SevenNet-0 (machine-learned potential) run on tetragonal ordered Mo0.5W0.5O3 (P4mm) (remark: doubtful: the cell and its end members may not have kept one structure) finished: WO3–MoO3 mixing energy (P4/nmm endmembers as reference) = 0.834 meV atom⁻¹